{"formula": "a-SiO2 with an OH site density of 4.1 sites/nm²", "case": "MoO2Cl2 adsorbed on a full inhibitor layer of tris(dimethylamino)(methyl)silane (bound by SiMe(NMe2)3 + H* → SiC5H15N2* + C2H7N; 1.4 per nm²), simulation cell cross-section 1.45 nm²", "xc": "r2SCAN+rVV10", "remark": "not checked against measurements; one patch of a glass that a learned potential made; the slab has a lower form", "molecular ΔE_ads (negative for binding) [eV]": -0.64}